Q: What does SevenNet-0 (machine-learned potential) give for the (100) anti-K2NiF4-type Bi2Ca4O surface (9.4 Å thick)?
A: The surface energy γ is 0.53 J/m2.